Computed values

Within revTPSS, CoNiAl6 in P-6m2 is found to have a density of states within about 0.4 eV of the Fermi energy of 0.336 states/eV per atom. A neutral Zn-on-Au antisite in Ba$_{4}$Rh$_{2}$AuZn in P$\bar{6}$m2, #187 (simulation box of 32 atoms) was studied in PBEsol, where its density of states within about 0.4 eV of the Fermi energy equals 0.774 states/eV per atom.